{"formula": "bare W(110)", "case": "reaction HfCp(NMe2)3 → Hf(C5H5)(NMe2)2* + NMe2* (HfCp(NMe2)3 = (cyclopentadienyl)tris(dimethylamido)hafnium) at a full inhibitor layer of benzenethiol (bound by PhSH → C6H5* + S* + ½ H2; 2.0 per nm²), 1.48 nm² cell", "xc": "r²SCAN+rVV10", "remark": "the inhibitors move aside, over an unknown barrier", "partial charge of the reacting W atom at the transition state from Bader analysis [e]": 0.35, "partial charge of the reacting Hf atom at the transition state from Bader analysis [e]": 2.28, "partial charge of the reacting N atom at the transition state from Bader analysis [e]": -1.18}